First-principles data

According to r²SCAN on r²SCAN+rVV10 geometries, a C atom (bonded to 2 C and Si) of intact adsorbed SiPh(OMe)3 on dried amorphous SiO2, with strained, exposed Si and 1.4 free OH per nm² (coverage 0.69 per nm²) (remark: one small patch, and a learned potential made the glass; the surface is metastable, as it has a lower form; at best metastable, as a reacted form is lower) has a C Bader charge (ground state) of -0.77 e, a Bader charge of C with the core hole (hole charge included) of -1.52 e and a core-hole-induced increase in the adsorbate's Bader electron count (overestimates CT) of 0.06.

According to r²SCAN on r²SCAN+rVV10 geometries, a C atom (bonded to 3 F and C; one of 2 alike) of intact adsorbed hexafluoroacetylacetone (enol) on clean hexagonal La2O3(0001) (at a coverage of 0.83/nm²) (remark: a little less sure, as it converged slowly) has a Bader charge of C with the core hole (hole charge included) of 0.89 e and a core-hole-induced increase in the adsorbate's Bader electron count (overestimates CT) of 0.19.

According to r²SCAN on r²SCAN+rVV10 geometries, a C atom (in CF; bonded to F, and to O and Al of the surface) of reacted CF2 (split into CF (on Al and O) and F (on Al)) on pristine surface of amorphous Al2O3 (at a coverage of 0.90/nm²) (remark: one small patch, and a learned potential made the glass; other products may be lower) has a C Bader charge (ground state) of 1.14 e.

According to r²SCAN on r²SCAN+rVV10 geometries, a C atom (bonded to 3 H and Si; one of 3 alike) of intact adsorbed SiMe3(OH) on clean Cu(111) (at a coverage of 1.14/nm²) (remark: the hole is probably overscreened in this small cell) has a Bader charge of C with the core hole (hole charge included) of -1.45 e and a core-hole-induced increase in the adsorbate's Bader electron count (overestimates CT) of 0.31.